Relaxed structures from a DFT study of an ordered monolayer of the carboxylic acid C19H38O2 (R-COOH → RCOO* + H*, R = octadecyl, H* on a surface anion) on bare Cu2O(111)

They can include metastable forms, forms that only their symmetry keeps from distorting, and reference structures, such as a clean host or a free molecule. Many lattices were held, and may come from another functional. Learned potentials proposed many of the starting structures, and made any amorphous part.

A slab (57 C, 32 Cu, 114 H and 22 O atoms), relaxed in rev-vdW-DF2 with the first 24 atoms held:
225
Lattice="0 10.3618 0 -5.9824 0 0 0 0 54" pbc="T T F"
O -2.482 1.739 1
O -5.474 6.92 1
Cu -1.04 2.603 1.627
Cu -4.031 7.784 1.627
Cu -2.604 0.077 1.687
Cu -3.858 2.662 1.716
Cu -5.595 5.258 1.687
Cu -0.867 7.843 1.716
O -5.477 3.472 2.111
O -2.486 8.653 2.111
Cu -2.011 4.684 2.224
Cu -5.002 9.865 2.224
O -0.15 0.395 3.472
O -3.141 5.576 3.472
Cu -5.933 3.676 3.914
Cu -2.941 8.857 3.914
Cu -4.649 1.229 4.211
Cu -1.657 1.218 4.158
Cu -4.649 6.399 4.158
Cu -1.658 6.41 4.211
Cu -3.211 3.872 4.252
Cu -0.219 9.053 4.252
O -3.14 2.11 4.836
O -0.149 7.291 4.836
O -0.234 3.807 5.79
O -3.248 9.033 5.781
Cu -4.728 4.682 6.548
Cu -1.713 4.689 6.542
Cu -3.24 7.309 6.55
Cu -0.235 2.115 6.625
Cu -4.736 9.879 6.58
Cu -1.748 9.88 6.56
Cu -3.173 2.149 6.661
Cu -0.19 7.221 6.662
O -0.251 0.375 7.348
O -3.217 5.557 7.254
O -3.241 2.219 8.491
O -0.275 7.18 8.486
Cu -3.224 0.404 8.817
Cu -4.818 3.158 8.782
Cu -1.838 8.108 8.779
Cu -1.686 2.981 9.074
Cu -3.288 5.673 9.125
Cu -4.752 8.079 9.138
Cu -0.422 0.109 9.212
Cu -0.261 5.484 9.178
O -3.228 9.077 9.581
O -0.236 3.774 9.92
H -2.838 9.146 10.561
H -5.899 3.539 10.847
O -3.313 5.695 10.994
O -0.268 10.332 11.119
O -5.044 7.147 11.221
H -4.881 0.72 11.366
O -3.926 1.094 11.434
C -4.198 6.345 11.695
H -1.763 2.221 11.797
O -2.088 9.14 11.768
C -3.897 2.337 11.897
O -4.921 3.03 12.038
C -0.962 9.645 11.991
H -2.437 3.865 12.113
C -2.537 2.79 12.336
C -4.181 6.055 13.189
H -4.252 4.961 13.313
H -4.268 9.76 13.342
H -2.03 6.199 13.403
H -0.306 8.289 13.411
C -0.429 9.388 13.387
H -5.09 6.497 13.631
C -2.403 2.529 13.849
H -2.893 7.685 13.8
H -5.237 0.786 13.894
H -0.252 2.725 13.862
C -2.935 6.587 13.909
C -5.152 10.047 13.939
H -2.445 1.439 14.029
H -1.28 9.595 14.062
H -1.104 4.198 14.311
H -3.274 2.968 14.371
C -1.115 3.098 14.437
C -2.912 6.203 15.391
H -4.898 8.504 15.434
C -4.969 9.608 15.398
H -2.945 5.101 15.49
H -0.769 6.405 15.612
H -2.838 9.95 15.567
C -0.951 2.737 15.909
H -3.832 6.574 15.886
H -0.939 1.634 16.015
H -4.786 2.986 15.962
H -5.886 9.864 15.968
H -3.831 0.953 16.096
C -1.688 6.744 16.132
H -1.678 7.85 16.067
C -3.764 10.21 16.116
H -1.836 3.083 16.479
C -5.671 3.315 16.542
H -5.686 4.419 16.464
C -1.614 6.325 17.602
H -3.584 8.631 17.587
C -3.639 9.736 17.565
H -1.628 5.221 17.672
H -1.506 10.052 17.743
H -5.45 6.532 17.78
C -5.505 2.901 18.001
H -5.478 1.796 18.067
H -3.362 3.172 18.103
H -2.526 6.67 18.131
H -4.563 10.002 18.117
H -2.483 1.064 18.27
C -0.376 6.867 18.32
H -0.37 7.973 18.257
C -2.429 10.321 18.295
H -0.422 3.212 18.571
H -4.289 4.584 18.617
C -4.262 3.479 18.671
C -2.303 9.851 19.744
H -0.278 5.335 19.849
C -0.274 6.441 19.786
H -2.255 8.745 19.77
H -4.108 6.654 19.942
H -0.167 10.156 19.905
C -4.118 3.039 20.126
H -4.091 1.933 20.174
H -1.976 3.307 20.257
H -1.179 6.775 20.33
H -3.221 10.125 20.3
H -1.132 1.175 20.434
H -5.01 8.092 20.428
C -1.085 0.069 20.463
C -5.013 6.986 20.49
H -5.024 3.341 20.689
C -2.883 3.607 20.819
H -2.909 4.713 20.777
H -0.907 8.859 21.942
C -0.951 9.965 21.912
H -4.898 5.452 22.015
C -4.899 6.558 21.954
H -2.75 6.778 22.104
H -4.795 10.264 22.062
H -2.728 2.047 22.31
C -2.752 3.153 22.271
H -0.61 3.417 22.417
H -5.803 6.887 22.504
H -1.865 10.244 22.473
C -5.71 0.181 22.623
H -5.754 1.287 22.594
H -3.656 8.213 22.593
C -3.655 7.107 22.654
H -3.662 3.453 22.83
H -1.545 4.82 22.94
C -1.52 3.714 22.977
C -3.538 6.677 24.117
H -5.529 8.973 24.103
C -5.572 10.078 24.073
H -3.434 0.014 24.222
H -3.537 5.571 24.177
H -1.389 6.894 24.269
C -1.393 3.256 24.428
H -1.366 2.149 24.465
H -5.235 3.529 24.576
H -0.503 10.358 24.635
H -4.441 7.005 24.669
C -4.348 0.293 24.783
H -4.391 1.4 24.753
C -2.294 7.225 24.817
H -2.293 8.331 24.756
H -2.305 3.552 24.985
C -0.164 3.821 25.136
H -0.194 4.927 25.099
C -4.211 10.191 26.233
H -2.177 5.69 26.339
C -2.181 6.796 26.28
H -4.166 9.086 26.264
H -2.073 0.128 26.389
H -0.033 7.019 26.444
H -5.974 2.26 26.628
C -0.031 3.366 26.589
H -3.876 3.658 26.732
H -5.126 0.107 26.794
H -3.088 7.121 26.827
C -2.99 0.411 26.944
H -3.033 1.517 26.906
H -0.944 8.453 26.927
C -0.942 7.347 26.987
H -0.945 3.654 27.146
H -4.829 5.054 27.238
C -4.788 3.949 27.29
C -0.841 6.914 28.449
H -2.808 9.215 28.437
C -2.86 10.32 28.398
H -0.839 5.808 28.505
H -0.725 0.272 28.565
H -4.678 7.134 28.632
C -4.646 3.517 28.749
H -4.601 2.412 28.806
H -3.781 0.234 28.948
H -2.51 3.806 28.869
H -1.752 7.239 28.99
C -1.648 0.554 29.112
H -1.698 1.659 29.062
H -5.59 8.564 29.122
C -5.591 7.458 29.171
H -5.556 3.81 29.311
H -3.453 5.217 29.345
C -3.414 4.115 29.429
C -1.521 0.117 30.571
C -5.501 7.012 30.631
H -1.449 9.377 30.617
H -5.525 5.907 30.672
H -5.362 0.484 30.762
H -3.333 7.167 30.842
C -3.271 3.714 30.895
H -3.202 2.619 31.003
H -2.449 0.381 31.112
H -0.421 7.354 31.172
C -0.32 0.746 31.276
H -0.395 1.847 31.28
C -4.249 7.529 31.34
H -4.216 8.631 31.332
H -2.37 4.155 31.351
H -4.141 4.048 31.485
H -0.235 0.41 32.321
H -4.21 7.199 32.389
